First-principles data

formula, case, functional, remark, result
uncovered Rh(111) surface, "etch step CCl4(g) → CCl3 (on 2 Rh) + Cl (on 3 Rh), where the CCl3 is held only through its Cl, with no bond from its C to the surface (CCl4 breaking its C-Cl bond), periodic surface cell, 0.99 nm² in area", r²SCAN+rVV10, not checked against measurements; r2SCAN+rVV10's magnetism here may be an artefact, "activation barrier relative to the adsorbed state 0.07 eV; energy of the transition state relative to the isolated reactants -1.21 eV; E_a,overall (largest rise from any state to a later one) 0.07 eV"
β-Si3N4(0001) with 6.0 NH2 and 6.0 NH per nm², "reaction N-H* + W(NtBu)2(NMe2)2 → N-W(NtBu)(NHtBu)(NMe2)2* (addition across a double bond), 1.50 nm² cell", HSE06-D3(BJ)//r²SCAN+rVV10, not checked against measurements, "energy barrier relative to the adsorbed reactants 1.98 eV; ΔE‡ relative to separated reactants 1.05 eV; E_a,rev 1.05 eV; overall ΔE‡ (greatest rise from any state to any that follows it) 1.98 eV"
clean (001) surface of InAs in the β2(2×4) structure, "reaction Sb(CH3)3(g) → Sb(CH3)2* + CH3* (dissociative adsorption) at the two atoms of one dimer (bare As and bare As), outermost-layer dimer, 2.96 nm² slab cell", RPBE//r²SCAN+rVV10, r2SCAN+rVV10 missed its lab check on barriers; a higher saddle may lie on the way; the adsorbed state is at another site; the saddle covers only part of the step, activation barrier relative to the adsorbed state 2.18 eV
hydroxylated m-HfO2(-111) with 2.3 terminal and 2.3 bridging OH per nm², "reaction O-H* + SiH(NMe2)3 → O-SiH(NMe2)2* + HNMe2 (first ligand exchange), simulation box cross-sectional area: 1.31 nm2", HSE06-D3(BJ)//r²SCAN+rVV10, r2SCAN+rVV10 missed its lab check on barriers; a higher saddle may lie on the way, energy barrier relative to the adsorbed reactants 0.46 eV; ΔE‡ relative to separated reactants -0.94 eV